Calculated properties

At the AK13 level, chalcopyrite SnCdP2 (space group I-42d) shows a hole mass (harmonic mean over directions) of 0.281 m_e.
At the optB86b-vdW level, In2Ir2La (space group I4/mmm) (remark: doubtful: it includes the strain energy of another functional's geometry) shows a formation energy of -0.26 eV per atom.
According to GGA-PBEsol, AlIn4P4Sb (space group Imm2) (at 4 GPa) (remark: doubtful) has a hole mass (harmonic mean over directions) of 0.164 m_e.
According to r2SCAN+D3(BJ), GeGaBiSe (space group P3m1) (on the lattice of GeGaSbSe) has an elastic constant C44 of 11.45 GPa and a Poisson's ratio (Hill average) of 0.275.
According to r²SCAN, NiLa (space group Cmcm) (-2% biaxial strain in the (001) plane) has a volume of 22.4 Å³ per atom.
According to r²SCAN, VNi (space group Pm-3m) has a density of 7.352 g/cm³, a mean distance to the nearest neighbour of 2.524 Å, a lattice constant a of 2.915 Å and a mean distance from the Ni site to its 8 nearest neighbours of 2.524 Å.
According to MACE-MPA-0 (machine-learned potential), Rb3CrH6 (space group Fm-3m) has a bulk modulus of 21 GPa.
According to B3PW91, AgLi2AsI6 (space group R-3) (at 2 GPa) has a theoretical band gap of 2.85 eV.